DFT results

compound  symmetry  case  theory  remark  result  measured
monoclinic ScIn2Al3N6  Cm  -  GGA-PBE  -  static dielectric constant ε0 11  -
rock-salt ZnO(110) surface  -  9.1 Å film  r²SCAN  -  VBM depth below vacuum 5.3 eV  ZnO (P63mc): ionisation energy 7.82 eV (photoemission threshold)
hexagonal RhCo  P-6m2  -  PET-OMat-S (machine-learned potential)  without LO-TO splitting  ω_max(Γ) 256 cm⁻¹  -
monoclinic Li2CO3(001) surface  -  11.5 Å film  GGA-PBEsol  -  VBM depth below vacuum 5.9 eV  -
cubic SiGe  Fm-3m  -  GGA-PBE  -  bulk modulus B 83 GPa  -
WMoS4  P-6m2  Bi substituting for Mo, 1 in 4  PBE+D3(BJ)  -  ΔE_sub 6.3 eV  -
monoclinic CoPdSi2(001) surface  P21  4.6 Å film  r²SCAN  doubtful: it includes the strain energy of another functional's geometry  surface energy per unit area 1.0 J/m²  -
orthorhombic SiO2(010) surface  Pna21  10.7 Å film  PET-OMat-S+D3(BJ) (machine-learned potential)  -  surface energy per unit area 2.1 J/m²  SiO2 (phase not stated): mean surface energy 0.307 J/m² (silica)
orthorhombic perovskite ScAlO3(001) surface  -  7.5 Å film  r²SCAN  doubtful: it includes the strain energy of another functional's geometry  surface energy per unit area 1.9 J/m²  -
cubic Al4As3P  P-43m  -  HSE06  doubtful: it includes the strain energy of another functional's geometry  mixing energy relative to AlP and AlAs in the F-43m structure 5.397 meV per atom  -
orthorhombic Cu3Sn(100) surface  Pmmn  6.5 Å film  GGA-PBE  -  surface energy per unit area 0.9 J/m²  -
tetragonal GaAl7As8  P-4m2  Si_Al (site 3 of 3), 1 in 14  AM05  doubtful  net spin magnetisation per cell 0.001 μ_B; highest spin magnetic moment among all atomic sites 0.000 μ_B  -